Computed values

At the HSE level, a defect pair of Si on the Ga site and a P vacancy in GaP (charge -1, spin 1/2, about C1 symmetry, nucleus: P with 4 Ga at 2.35 to 2.40 Å, 2.4 Å from the atom with the most spin, mean of 2 alike) (remark: a lower, rearranged state exists; the isotropic part lacks core polarization) shows a ³¹P isotropic hyperfine interaction a_iso of 100 MHz and a b(³¹P) (A∥ = a + 2b) of 12.0 MHz. At the PBEsol on HSE06 geometries level, a defect pair of N on the P site and an In vacancy in InP (charge -2, spin 1/2, about Cs symmetry, nucleus: P with 3 In at 2.52 to 2.53 Å, 3.99 Å from the atom with the most spin, mean of 2 alike) (remark: the isotropic part lacks core polarization; in a test radical the isotropic part was over 25% off the all-electron value) shows a ³¹P isotropic hyperfine interaction a_iso of 59.3 MHz and a b(³¹P) (A∥ = a + 2b) of 10.3 MHz. At the DD-PBE0 on HSE06 geometries level, a defect pair of Be on the Si site and P on the C site in 4H-SiC (4H polytype, charge 0, spin 1/2, on the hexagonal site of Si and the quasi-cubic site of C, about C1 symmetry, nucleus: P with 1 Be at 2.12 Å and 3 Si at 2.16 to 2.17 Å, part of the defect and with the most spin) (remark: the isotropic part lacks core polarization) shows a ³¹P isotropic hyperfine interaction a_iso of 388 MHz and a b(³¹P) (A∥ = a + 2b) of 103 MHz.